Simulation summary

crystal	space group	system	functional	remark	result
4H-carborundum	-	Si-site P (P_Si), substitutional 2a site bonded to 4 C, mean bond length at the site 1.88 Å, chemical-potential limit that minimises the formation energy, μ_P − μ_P(elemental) = 0 eV, μ_Si − μ_Si(elemental) = -0.59 eV	r2SCAN with HSE06 band edges	not checked against measurements	defect formation energy of the +1 charge state for EF at the valence band edge -1.34 eV; formation energy (EF = Eg/2) 0.23 eV
Al7BN8	Cm	Zn on B's site, an ordered alloy, in the growth that favours it most, with chemical potentials relative to the elements of 0 eV for Zn and -1.72 eV for B	r2SCAN with HSE06 band edges	the host itself is unstable; the chemical potentials are unsure; not converged with the cell's size; not checked against measurements	defect formation energy of the -1 charge state for EF at the valence band edge 0.94 eV; defect formation energy of the -2 charge state for EF at the valence band edge 6.20 eV; defect formation energy of the -3 charge state for EF at the valence band edge 11.37 eV; formation energy (EF = Eg/2) -1.60 eV
h-BN	P63/mmc	Cr on B's site, in the growth that favours it most, with chemical potentials relative to the elements of -0.85 eV for Cr and -1.77 eV for B	r2SCAN+rVV10 with HSE06 band edges	not converged with the cell's size; an unsure finite-size correction; not checked against measurements	defect formation energy of the +2 charge state for EF at the valence band edge 1.81 eV
zinc blende boron monophosphide	-	B-site In (In_B), best-case growth conditions for incorporation, μ_In = -0.05 eV and μ_B = -0.26 eV with the elemental standard states as zero	r2SCAN with HSE06 band edges	not converged with the cell's size; the defect may not keep this charge in a larger cell; not checked against measurements	defect formation energy of the +2 charge state for EF at the valence band edge 4.91 eV
β-trisilicon tetranitride	-	Si-site Cr (Cr_Si), best-case growth conditions for incorporation, μ_Cr = -0.72 eV and μ_Si = -1.6 eV with the elemental standard states as zero	r2SCAN with HSE06 band edges	not checked against measurements	defect formation energy of the +2 charge state for EF at the valence band edge 1.03 eV; defect formation energy of the +1 charge state for EF at the valence band edge 0.91 eV; defect formation energy of the 0 charge state for EF at the valence band edge 1.96 eV; defect formation energy of the -1 charge state for EF at the valence band edge 4.94 eV; defect formation energy of the -2 charge state for EF at the valence band edge 9.41 eV; formation energy (EF = Eg/2) 1.96 eV
tetragonal perovskite barium metatitanate	-	Ba-site Cu (Cu_Ba), best-case growth conditions for incorporation, μ_Cu = 0 eV and μ_Ba = -5.31 eV with the elemental standard states as zero	r2SCAN with HSE06 band edges	the perfect host is probably unstable at 0 K; not checked against measurements	defect formation energy of the +1 charge state for EF at the valence band edge -0.22 eV; defect formation energy of the 0 charge state for EF at the valence band edge 1.18 eV; defect formation energy of the -1 charge state for EF at the valence band edge 3.79 eV; formation energy (EF = Eg/2) 1.18 eV
zinc-blende InP	F-43m	interstitial Si, in the growth that favours it most, with chemical potentials relative to the elements of 0 eV for Si	r2SCAN+rVV10 with HSE06 band edges	a lower state may be missing; the guest may have taken a host atom's site; not checked against measurements	defect formation energy of the 0 charge state for EF at the valence band edge 3.92 eV
YAG (yttrium aluminium garnet)	Ia-3d, #230	Al-site Ge (Ge_Al), 24d Wyckoff site, 4 O neighbors at an average of 1.77 Å, most favourable growth conditions, Δμ_Ge = 0 eV and Δμ_Al = -4.01 eV relative to the elemental phases	r2SCAN with HSE06 band edges	not checked against measurements	defect formation energy of the +1 charge state for EF at the valence band edge -3.48 eV; defect formation energy of the -1 charge state for EF at the valence band edge 7.07 eV; formation energy (EF = Eg/2) -0.36 eV
ordered Ge0.25Si0.75	P-4m2, #115	Ge-site Be (Be_Ge), alloy with ordered site occupancies, growth conditions best suited to forming the defect, μ_Be − μ_Be(elemental) = 0 eV, μ_Ge − μ_Ge(elemental) = 0 eV	r2SCAN with HSE06 band edges	not checked against measurements	defect formation energy of the -2 charge state for EF at the valence band edge 2.80 eV; formation energy (EF = Eg/2) 1.88 eV
β-gallium sesquioxide	-	Ga-site Si (Si_Ga), Wyckoff 4i, first shell of 4 O, mean neighbour distance 1.85 Å, at the chemical-potential limit most favourable to the defect (Si: -2.33 eV, Ga: -0.17 eV, zero = pure element)	r2SCAN with HSE06 band edges + a hydrogenic model with r2SCAN's band mass	not checked against measurements	defect formation energy of the 0 charge state for EF at the valence band edge 0.95 eV
B-diniobium pentoxide	-	O-site As (As_O), 8f site coordinated to 2 Nb atoms, average bond length 1.94 Å, growth conditions giving the lowest formation energy, with As and O chemical potentials of 0 and -3.19 eV referenced to the elemental phases	r2SCAN with HSE06 band edges	a lower state may be missing; an unsure finite-size correction; not checked against measurements	defect formation energy of the +5 charge state for EF at the valence band edge -12.75 eV
C-type scandium sesquioxide	-	Sc-site Hf (Hf_Sc), 24d Wyckoff site, 6 O neighbors at an average of 2.12 Å, most favourable growth conditions, Δμ_Hf = -0.06 eV and Δμ_Sc = -1.15 eV relative to the elemental phases	r2SCAN with HSE06 band edges	not checked against measurements	defect formation energy of the +1 charge state for EF at the valence band edge -4.51 eV; formation energy (EF = Eg/2) -1.66 eV